First-principles data

Task: estimate the LAK on r²SCAN geometries result for an O atom (bonded to 3 In and 1 Zn; 3.84 Å from the defect) at interstitial H (charge -1; as H on metal; nearest metals In at 1.8 Å, In at 2.9 Å, Zn at 3.3 Å, In at 3.4 Å and Zn at 3.5 Å) in low-density non-crystalline InGaZnO4 (mass density 5.24 g/cm³) (remark: such values missed their lab check; a learned potential made the glass; usually not the lowest form at this charge).
Answer: ¹⁷O C_Q -2.52 MHz